Calculated properties

| formula | method | remark | result |
|---|---|---|---|
| amorphous Ti48Nb36Ta16 oxide | r²SCAN+rVV10 | a learned potential made the glass | density (d) 4.825 g cm⁻³; Young's modulus of elasticity 95.2 GPa; average cation CN 5.62; mean nearest-neighbour bond distance 1.953 angstrom; formation energy E_f -3.07 eV per atom |
| Sb43Ge21Se36 glass | r²SCAN with HSE06's shift | a learned potential made the glass | refractive index at a wavelength of 1550 nm 4.519 |
| 46Al2O3–32.1ZrO2–21.9TiO2 glass (mol%) | r²SCAN+rVV10 | a learned potential made the glass | density (d) 3.955 g cm⁻³; Young's modulus of elasticity 153 GPa; average cation CN 5.33; mean nearest-neighbour bond distance 1.924 angstrom; formation energy E_f -3.33 eV per atom |
| Ge24In20Te56 glass | r²SCAN with HSE06's shift | a learned potential made the glass; this method failed a lab check: Tauc gap, between like materials | computed Tauc gap 0.550 eV |
| B53N26Si21 glass (density 2.115 g/cm³) | r²SCAN with HSE06's shift | a learned potential made the glass; this method failed a lab check: refractive index | refractive index at a wavelength of 633 nm 3.062 |
| 28.8Al2O3–48.5HfO2–12.1Sc2O3–10.6Ta2O5 glass (mol%) | r²SCAN with HSE06's shift | a learned potential made the glass | computed Tauc gap 5.02 eV; refractive index at a wavelength of 633 nm 1.968 |
| amorphous As36Sb28S19Se17 | r²SCAN+rVV10 | a learned potential made the glass | density (d) 4.778 g cm⁻³; Young's modulus of elasticity 23.3 GPa; average coordination number Z 2.69; mean nearest-neighbour bond distance 2.549 angstrom; formation energy E_f -0.0429 eV per atom |
| 56.2Ta2O5–34.3La2O3–9.5HfO2 glass (mol%) | r²SCAN with HSE06's shift | a learned potential made the glass | computed Tauc gap 5.12 eV; refractive index at a wavelength of 633 nm 2.061 |